{"formula": "ZrAl3", "sg": "I4/mmm, #139", "case": "(101) surface plane, D023 structure, 15.6 Å slab, relaxed in the 1×1 cell, cut between atomic planes 0.49 Å apart, with Al outermost on both sides, on one of the slab's two faces, for the Al atom 1.87 Å below the outermost atom", "xc": "r2SCAN meta-GGA", "outward displacement from the ideal bulk position [Å]": 0.11, "magnitude of the lateral shift from the unrelaxed bulk position [Å]": 0.06, "Bader charge [e]": -0.34, "nearest-neighbor Al-Al distance [Å]": 2.81}